DFT results

* Sr and Ge co-doped wurtzite AlN (12.5% and 12.5% of cation sites, respectively), stress-free, one quasi-random Al36Sr6Ge6N48 cell, uniform polarization reversal through the layered hexagonal structure: DFT-LDA (remark: not checked against measurements) energy barrier for polarization reversal 293.1 meV per formula unit, energy of the switched state relative to the initial state, with the dopant sites unchanged -12.0 meV per formula unit, half the switched polarization along c 128.2 μC/cm2